Simulation summary

## amorphous SiO2 with 4.1 OH/nm², GaCl3 adsorbed, surface cell area 1.45 nm²
r2SCAN+rVV10 results
remark: one patch of a glass that a learned potential made; the slab has a lower form
adsorption-induced dipole moment per cell, positive if its positive end points away from the surface: -0.56 e Å
ΔE_ZPE of adsorption: 0.02 eV
molar entropy of adsorption (harmonic) at 250 °C and 1 bar: -171 J/(mol K)

## bare Mo(110), H2 adsorbed on a full inhibitor layer of hexafluoroacetylacetone (enol) (bound by Hhfac → C5HO2F6* + ½ H2; 2.6 per nm²), 1.54 nm² cell
r2SCAN+rVV10 results
adsorption-induced dipole moment per cell, positive if its positive end points away from the surface: -0.01 e Å
ΔΦ: 0.01 eV
ΔE_ZPE of adsorption: 0.12 eV
molar entropy of adsorption (harmonic) at 250 °C and 1 bar: -118 J/(mol K)

## TiN(111) surface with a full O monolayer at bulk-continuation N sites, one in three O present as O-H, HfI4 adsorbed, surface cell area 0.93 nm²
r2SCAN+rVV10 results
adsorption-induced dipole moment per cell, positive if its positive end points away from the surface: -1.01 e Å
ΔΦ: 1.96 eV
ΔE_ZPE of adsorption: 0.01 eV
molar entropy of adsorption (harmonic) at 250 °C and 1 bar: -198 J/(mol K)

## amorphous HfO2 with 6.7 OH/nm², tricarbonyl(trimethylenemethane)ruthenium adsorbed, surface cell area 1.19 nm²
r2SCAN+rVV10 results
remark: one patch of a glass that a learned potential made
adsorption-induced dipole moment per cell, positive if its positive end points away from the surface: -0.07 e Å
ΔE_ZPE of adsorption: 0.02 eV
molar entropy of adsorption (harmonic) at 250 °C and 1 bar: -174 J/(mol K)